crystal  symmetry  theory  calculated band gap [eV]
CaMgGe2N4  I-4  hybrid DFT (HSE06)  3.60
Ir5Zn2SiB2  P4/mbm  DFT (r2SCAN)  0.00
IClF2  Pnma  hybrid DFT (HSE06)  3.02
LiCaFeAs2  P4/nmm  DFT (PBEsol)  0.00